DFT results

| Formula | Space group | Method | Computed onset–gap separation (E_onset − E_gap) [eV] | Direct optical absorption onset E_onset at 10 μm⁻¹ [eV] | Direct absorption coefficient at 589 nm [per μm] | Ideal solar cell efficiency for a 0.5 μm thick absorber with direct absorption only [%] |
|---|---|---|---|---|---|---|
| CdS | P63mc | r2SCAN+rVV10 shifted to the HSE06 gap | 0.02 | 3.42 | 0.00 | 18.4 |
| La3CI5 | P-1 | r2SCAN+rVV10 shifted to the HSE06 gap | 0.14 | 1.23 | 16 | 15.2 |
| CsK2Bi2Br9 | P321 | r2SCAN shifted to the HSE06 gap + SOC | 0.19 | 2.59 | 0.00 | 13.8 |
| NaCo5S8 | C2/m, no. 12 | r2SCAN shifted to the HSE06 gap | 0.39 | 1.54 | 42 | 21.4 |
| Cs3Ca2NpS6 | C2/m | r2SCAN+rVV10 shifted to the HSE06 gap | 0.22 | 2.81 | 0.40 | 15.8 |
| KMgP | P4/nmm, no. 129 | r2SCAN shifted to the HSE06 gap | 0.08 | 3.41 | 0.00 | 10.2 |
| BiCdSe2Br | C2/m, no. 12 | r2SCAN+rVV10 shifted to the HSE06 gap | 0.51 | 2.76 | 0.029 | 10.6 |
| NaB15 | I2_12_12_1, no. 24 | r2SCAN shifted to the HSE06 gap | 0.76 | 3.15 | 0.00 | 4.6 |
| Cu2MoS4 | P-42m | r2SCAN+rVV10 shifted to the HSE06 gap | 0.52 | 2.68 | 0.00 | 11.6 |
| BaCeAgSe2S | Cmcm, no. 63 | r2SCAN+rVV10 shifted to the HSE06 gap | 0.28 | 4.21 | 0.00 | 5.2 |
| Sr2VN3 | Cmce, no. 64 | r2SCAN shifted to the HSE06 gap | 0.01 | 3.15 | 0.00 | 12.6 |
| Tl2AgPaTe4 | P2/m, no. 10 | r2SCAN+rVV10 shifted to the HSE06 gap | 0.29 | 1.66 | 20 | 21.4 |
| Sr2CdPuO6 | P2_1/c, no. 14 | r2SCAN shifted to the HSE06 gap | 0.11 | 4.08 | 0.00 | 4.1 |
| Fr2UO2S2 | C2/m | r2SCAN+rVV10 shifted to the HSE06 gap | 0.13 | 2.90 | 0.00 | 7.5 |
| Na2NiGaO4 | P2/m, no. 10 | r2SCAN+U shifted to the HSE06 gap | 0.23 | 2.25 | 0.00 | 17.1 |
| Cs2MnAuSe4 | Amm2, no. 38 | r2SCAN+rVV10 shifted to the HSE06 gap | 0.55 | 2.58 | 0.21 | 14.0 |
| monoclinic UMo5O16 | - | r2SCAN+U shifted to the HSE06 gap | 0.14 | 2.36 | 1.4 | 23.2 |
| Mn5Ti(PO4)6 | P1 | r2SCAN+U shifted to the HSE06 gap | 0.15 | 2.27 | 3.7 | 20.2 |
| Li2CaCeTe4 | P2/m, no. 10 | r2SCAN shifted to the HSE06 gap + SOC | 0.55 | 1.80 | 25 | 17.7 |
| PbGa2Br4 | Cmmm, no. 65 | r2SCAN shifted to the HSE06 gap + SOC | 0.58 | 3.15 | 1.4 | 16.4 |
| BiAuIn4Se8 | R3m, no. 160 | r2SCAN shifted to the HSE06 gap + SOC | 0.24 | 1.79 | 21 | 3.1 |
| Mg5MnSb4 | P3m1 | r2SCAN+rVV10 shifted to the HSE06 gap | 0.52 | 1.90 | 18 | 18.0 |
| Tl2MnSnSe4 | I-42m, no. 121 | r2SCAN+rVV10 shifted to the HSE06 gap | 0.81 | 2.22 | 5.8 | 13.7 |
| Na2UTiN4 | P2/m, no. 10 | r2SCAN shifted to the HSE06 gap | 0.38 | 2.77 | 1.1 | 15.0 |